G0W0 from r²SCAN predicts that NaAsP2S6 in P1, no. 1 has a calculated direct–fundamental quasiparticle gap difference (G₀W₀, electron–hole interaction neglected) of 0.47 eV.